{"formula": "PtV", "sg": "No. 123", "case": "-1% biaxial strain parallel to (001)", "xc": "LAK", "average DOS within approximately ±0.2 eV of the Fermi level [states/eV per atom]": 0.608, "mean carrier speed at the Fermi energy [10⁵ m/s]": 5.035, "strain-induced change in total energy [meV atom⁻¹]": 4.874, "average in-plane stress (σxx + σyy)/2 (tensile > 0) [GPa]": -5.086}
{"formula": "Ba2RuAlO6", "sg": "Fm-3m", "case": "+4.5% shear strain between [110] and [001]", "xc": "HSE06 hybrid DFT", "remark": "not the ground state", "magnetic moment [μB per atom]": 0.30}
{"formula": "ZrRuFeSi", "sg": "Imm2", "xc": "HISS", "theoretical energy gap [eV]": 2.14}
{"formula": "Ti3Pt", "sg": "Pm-3n", "case": "+1.5% shear strain between [001] and [110]", "xc": "EAM (force field)", "lowest Γ-point phonon frequency excluding acoustic modes (imaginary reported as negative) [1/cm]": 67.98}
{"formula": "Ge2STeSe2", "sg": "No. 8", "xc": "PET-MAD-S 1.6+D3(BJ) (machine-learned potential)", "maximum zone-centre vibrational frequency of the computational cell [1/cm]": 395.6}
{"formula": "PbV2", "sg": "No. 139", "xc": "PET-OMat-S (machine-learned potential)", "single-crystal elastic constant C44 [GPa]": 68.23, "Hill-averaged Poisson ratio": 0.275, "longitudinal sound velocity vl (polycrystalline) [km/s]": 4.366, "S-wave velocity of the polycrystalline material [km/s]": 2.432, "θD^el [K]": 313.4}
{"formula": "Pt3TeSSe4", "sg": "P3m1", "case": "+1% biaxial strain in the (0001) plane", "xc": "HSE06+D3(BJ)", "remark": "doubtful: it relaxed to a cell whose proportions differ from the given one's by over 8%", "average DOS within approximately ±0.2 eV of the Fermi level [states/eV per atom]": 0.227, "strain-induced change in total energy [meV atom⁻¹]": 2.648, "average in-plane stress (σxx + σyy)/2 (tensile > 0) [GPa]": 2.135}
{"formula": "Al3Ga2N5", "sg": "No. 139", "case": "[110]–[001] shear strain: +3.6%", "xc": "DFT (PBEsol)", "remark": "without LO-TO splitting", "highest-frequency Γ mode without LO–TO splitting [1/cm]": 763}
{"formula": "AgCu3Rh", "sg": "No. 8", "xc": "MACE-MPA-0 (machine-learned potential)", "mean atomic volume [Å3/atom]": 13.7}
{"formula": "SbBr3 (antimony(III) bromide)", "sg": "No. 2", "case": "pressurized to 2 GPa", "xc": "GW (G0W0@HSE06)", "theoretical energy gap [eV]": 3.17}
{"formula": "Rh2NbMo5", "sg": "No. 115", "xc": "DFT (PBEsol)", "remark": "without LO-TO splitting", "highest-frequency Γ mode without LO–TO splitting [1/cm]": 313}
{"formula": "Al3BP3As", "sg": "No. 25", "case": "-1% biaxial strain parallel to (001)", "xc": "MGGAC", "theoretical Eg^dir [eV]": 1.590}
{"formula": "CaTi2S5", "sg": "C2", "xc": "DFT (PBEsol)", "mean atomic volume [Å3/atom]": 20.5}
{"formula": "AlInSc3N5", "sg": "No. 160", "xc": "MS1", "ΔHf [eV per atom]": -1.33}
{"formula": "SnTaBa2O6", "sg": "No. 123", "case": "ε_[110] = +0.75%, uniaxial", "xc": "DFT (PBEsol)", "remark": "without LO-TO splitting", "highest-frequency Γ mode without LO–TO splitting [1/cm]": 658}
{"formula": "δ-Al3Pd2", "case": "pressurized to 3 GPa", "xc": "r2SCAN meta-GGA", "mean atomic volume [Å3/atom]": 15.6}
{"formula": "CdZn3S3Te", "sg": "P3m1", "case": "+1.5% uniaxial strain along [1-100], other dimensions held", "xc": "r2SCAN meta-GGA", "lowest Γ-point phonon frequency excluding acoustic modes (imaginary reported as negative) [1/cm]": 40.01}
{"formula": "ScYLa2O6", "sg": "No. 1", "xc": "MACE-MPA-0 (machine-learned potential)", "ΔHf [eV per atom]": -3.65}
{"formula": "SnGe", "sg": "Pmna", "xc": "MS-B86bl", "average DOS within approximately ±0.2 eV of the Fermi level [states/eV per atom]": 0.088}
{"formula": "IrCdRbBr4Cl2", "sg": "No. 5", "xc": "r2SCAN meta-GGA", "CBM effective mass [m_0]": 2.56}
{"formula": "Ca3BaSe4", "sg": "No. 194", "xc": "MACE-MPA-0 (machine-learned potential)", "B0 [GPa]": 46}
{"formula": "SnAlSc", "sg": "No. 63", "xc": "DFT (PBEsol)", "ΔHf [eV per atom]": -0.46}
{"formula": "HfNbMo2", "sg": "Fm-3m", "xc": "r2SCAN meta-GGA", "mean atomic volume [Å3/atom]": 17.3}
{"formula": "Bi2SnZn", "sg": "No. 122", "case": "ε_[001] = -0.75%, uniaxial", "xc": "HSE06 hybrid DFT", "mean atomic volume [Å3/atom]": 34.7}
{"formula": "AlInB2Sb3P", "sg": "No. 25", "xc": "HSE06 hybrid DFT", "mean atomic volume [Å3/atom]": 22.3}
{"formula": "epsilon-tricobalt nitride", "case": "-2.25% biaxial strain parallel to (11-20)", "xc": "PBEsol+SOC", "magnetic moment [μB per atom]": 0.58}
{"formula": "PH4Br (phosphonium bromide)", "sg": "No. 129", "case": "[100]–[001] shear strain: +1.5%", "xc": "rVV10", "remark": "without LO-TO splitting", "highest-frequency Γ mode without LO–TO splitting [1/cm]": 2378}
{"formula": "Ta4Mo", "sg": "R-3m", "xc": "DFT (PBEsol)", "mean atomic volume [Å3/atom]": 17.1}
{"formula": "Al2Ga3In3P8", "sg": "No. 160", "xc": "PET-OMAD-S (machine-learned potential)", "ΔHf [eV per atom]": -0.34}
{"formula": "CoRuVSi3", "sg": "No. 160", "case": "pressurized to 12 GPa", "xc": "rev-vdW-DF2", "average DOS within approximately ±0.2 eV of the Fermi level [states/eV per atom]": 0.684}
{"formula": "Ba3NBi", "sg": "No. 194", "case": "fixed Ba3NSb cell", "xc": "rev-vdW-DF2", "theoretical energy gap [eV]": 0.51}
{"formula": "Al3GaPAs3", "sg": "No. 8", "xc": "HSE06 hybrid DFT", "theoretical Eg^dir [eV]": 2.437}